Compound  Symmetry  System  Theory  Calculated band gap Eg [eV]  experiment
Mo8Cr  I4/mmm  under biaxial strain of -2% in the (001) plane  DFT-PBEsol  0.00  -
LiMgLa2Ru2Si4  C222  biaxially strained by +3% in the (001) plane, cell otherwise fixed  hybrid DFT (HSE06)  0.00  -
Pb3Te4  C2/m  -  DFT (LDA)  0.00  -
C6H3Cl3  C2/c  -  TASK  4.62  -
Si5H10N2Te2  C2/c  at 6 GPa  N12  1.95  -
Ba2AlNbO6  Fm-3m  -  DD-r2SCANH  5.28  -
MgSnS2  P4/nmm  in the MgSnSe2 lattice  SOGGA  0.63  -
Sr8InN4  R-3m  -  TM  0.00  -
monoclinic WO3  P21/c  -  DD-RSH-CAM+SOC  3.34  band gap 2.7 eV
KCaNb2O6  Cmmm  -  HSEsol  0.00  -
Pd3Al  I4/mmm  -  DFT (LDA)  0.00  -
IrRu7  Fm-3m  -  vdW-DF  0.00  -
TiAl3-type VPt3  -  under biaxial strain of +0.75% in the (100) plane  DFT-PBEsol  0.00  -
KAs4N3O6  P6/mmm  -  HSE06+D3(BJ)  4.19  -
RuPt2NiAl4  Cmmm  +2% biaxial strain in the (010) plane  DFT-PBEsol  0.00  -
CuInNiSn2  P3m1  in the CuAuNiSn2 lattice  SG4  0.00  -
Ti5In4Si  P4/mmm  -  hybrid DFT (HSE06)  0.00  -
Au3Cu  Pmmn  under biaxial strain of +0.8% in the (001) plane  hybrid DFT (HSE06)  0.00  unstrained Au3Cu (ordered L1_2, Pm-3m): band gap 0 eV (metallic, no gap)
Sr3Sb2O8  R-3m  under biaxial strain of +1% in the (0001) plane  PBEsol+D3(BJ)  2.65  -
Ta2CuCo3Ni2  Cmmm  -  hybrid DFT (HSE06)  0.00  -
LuNiSb  F-43m  in the ScNiSb lattice  WC  0.25  -
SiCl3  R-3  0.5 GPa  HSEsol  6.22  -
C8H10S4  P21  -  r2SCAN+D3(BJ)-ATM  2.09  -
V3Co2Pt  P4/mmm  in the V3Rh2Pt lattice  rSCAN  0.00  -